Within r²SCAN+rVV10 with HSE06 band edges, Cr(110) on top of orthorhombic perovskite-structured NaTaO3(001) is found to have a barrier height Φ_Bn of -0.0538 eV.